| Compound | Space group | Theory | Real part of the dielectric function at 633 nm | Dielectric loss factor ε″ at 633 nm wavelength |
|---|---|---|---|---|
| AlZnIr2Ni2Hf2 | P-4m2, No. 115 | r²SCAN | 2.0 | 10 |
| ZrPd6Sb | P4/mmm | r²SCAN | 8.4 | 27 |
| Bi2La2OS4F | P-4m2, No. 115 | r²SCAN | 4.8 | 2.1 |
| Co3Ge2 | P-6m2, No. 187 | r²SCAN | 2.4 | 20 |
| Sc8Ge3SeS4 | R-3m, No. 166 | r²SCAN | 6.1 | 13 |
| TaFeIr2 | P4/mmm | r²SCAN | 13 | 25 |
| SnLa4Te3 | I4/mmm, No. 139 | r²SCAN+rVV10 | 4.1 | 8.5 |
| SnCu8S8 | P-4m2, No. 115 | r²SCAN | 1.7 | 2.1 |
| WVNbTa | F-43m, No. 216 | r²SCAN | 2.3 | 21 |
| AuPdSb | I4mm, No. 107 | r²SCAN | -2.7 | 20 |
| TaPt8Ga2 | C2/m | r²SCAN | 6.1 | 27 |
| InNbTa4 | C2/m, No. 12 | r²SCAN | 0.15 | 26 |
| Ga4Pd2Mg | P42/mnm, No. 136 | r²SCAN | -8.5 | 36 |
| NdAuSb2 | P4/nmm | r²SCAN+rVV10 | 6.6 | 23 |
| Al8Ge | I4/mmm | r²SCAN | -58 | 34 |
| Ga7Ag5Ba | Imm2, No. 44 | r²SCAN | -14 | 24 |
| ZnCo4Ge6 | I-42m, No. 121 | r²SCAN | 13 | 15 |
| PdNiTe2 | P-1, No. 2 | r²SCAN | -6.6 | 13 |
| ZrSbSe4 | C2/m, No. 12 | r²SCAN+rVV10 | 5.4 | 9.0 |
| AlPt2Pd6 | C2/m, No. 12 | r²SCAN | -13 | 19 |
| Tc2VTi | Fm-3m, No. 225 | r²SCAN | 1.5 | 29 |
| YCa2Se3 | P-3m1, No. 164 | r²SCAN+rVV10 | 0.98 | 0.93 |
| Hg2TeI | Ima2 | r²SCAN+rVV10 | 6.9 | 3.8 |
| Au2RhMg | I4/mmm, No. 139 | r²SCAN | -3.9 | 20 |